When Ru<sub>3</sub>MnTa<sub>4</sub> (Pmmm) is calculated with DFT-r2SCAN, the d ln M/d ln V is 5.92 and the bulk modulus (K) is 243 GPa.
We ran DFT-r2SCAN on Sn<sub>2</sub>Pt<sub>9</sub>Rh (P4/mmm) and found that its d ln M/d ln V is 2.52 and its bulk modulus (K) is 229 GPa.
We ran r2SCAN+rVV10 on RuCoSr<sub>2</sub>Si<sub>2</sub> (P-4m2) and found that its d ln M/d ln V is -3.05 and its bulk modulus (K) is 26.2 GPa.
We ran DFT-r2SCAN on Ti5Co7 (P-3m1) and found that its d ln M/d ln V is 2.53 and its bulk modulus (K) is 162 GPa.
When ZnMn<sub>6</sub>P<sub>4</sub> (P-6m2) is calculated with DFT-r2SCAN, the d ln M/d ln V is 1.71 and the bulk modulus (K) is 54.6 GPa.
We ran DFT-r2SCAN on Sc<sub>6</sub>O (P-31m) and found that its d ln M/d ln V is -0.32 and its bulk modulus (K) is 72.6 GPa.
When Ni<sub>5</sub>CaP<sub>2</sub> (Immm) is calculated with DFT-r2SCAN, the d ln M/d ln V is 3.99 and the bulk modulus (K) is 146 GPa.
When Cr2TiSe4 (C2/m) is calculated with DFT-r2SCAN, the d ln M/d ln V is 0.34 and the bulk modulus (K) is 72.4 GPa.
We ran DFT-r2SCAN on Fe<sub>4</sub>TaHf<sub>3</sub> (P4/mmm) and found that its d ln M/d ln V is 2.56 and its bulk modulus (K) is 171 GPa.
We ran DFT-r2SCAN on YLa<sub>2</sub>Ge<sub>2</sub> (P4/mbm) and found that its d ln M/d ln V is 0.11 and its bulk modulus (K) is 62.6 GPa.
We ran DFT-r2SCAN on InAg<sub>3</sub>F<sub>7</sub> (Cm) and found that its d ln M/d ln V is 0.07 and its bulk modulus (K) is 59.0 GPa.
When TiNi<sub>2</sub>S<sub>3</sub> (P2<sub>1</sub>/m) is calculated with r2SCAN+rVV10, the d ln M/d ln V is 1.16 and the bulk modulus (K) is 34.0 GPa.
When FeCu<sub>5</sub>Y<sub>2</sub>Ba<sub>4</sub>O<sub>14</sub> (Cmmm) is calculated with r2SCAN+U, the d ln M/d ln V is 0.22 and the bulk modulus (K) is 117 GPa.
When NbRh<sub>3</sub>Sr<sub>8</sub>O<sub>16</sub> (I-42m) is calculated with DFT-r2SCAN, the d ln M/d ln V is 0.29 and the bulk modulus (K) is 138 GPa.
When RhCoS<sub>4</sub> (P2<sub>1</sub>/c) is calculated with DFT-r2SCAN, the d ln M/d ln V is 0.15 and the bulk modulus (K) is 125 GPa.
We ran DFT-r2SCAN on TiV3Ge2C2 (P3m1) and found that its d ln M/d ln V is 7.37 and its bulk modulus (K) is 187 GPa.
When PtNiCa<sub>2</sub>O<sub>6</sub> (C2/m) is calculated with r2SCAN+U, the d ln M/d ln V is 1.16 and the bulk modulus (K) is 138 GPa.
We ran DFT-r2SCAN on CoNb<sub>2</sub>Si<sub>2</sub> (Immm) and found that its d ln M/d ln V is 15.5 and its bulk modulus (K) is 215 GPa.
When Sc<sub>5</sub>As<sub>2</sub> (C2/c) is calculated with DFT-r2SCAN, the d ln M/d ln V is -6.73 and the bulk modulus (K) is 64.3 GPa.
When Zr2MnIr (P4/mmm) is calculated with DFT-r2SCAN, the d ln M/d ln V is 1.51 and the bulk modulus (K) is 119 GPa.
We ran DFT-r2SCAN on Fe6Ge5 (C2/m) and found that its d ln M/d ln V is 1.10 and its bulk modulus (K) is 128 GPa.
When PtRh<sub>2</sub>Fe (P4/mmm) is calculated with DFT-r2SCAN, the d ln M/d ln V is 0.47 and the bulk modulus (K) is 248 GPa.
When ReNiBa<sub>2</sub>O<sub>6</sub> (Fm-3m) is calculated with r2SCAN+U, the d ln M/d ln V is 0.00 and the bulk modulus (K) is 146 GPa.
When Ga<sub>4</sub>Ti<sub>2</sub>Dy (I4/mmm) is calculated with DFT-r2SCAN (remark: 4f moments left out), the d ln M/d ln V is 1.21 and the bulk modulus (K) is 102 GPa.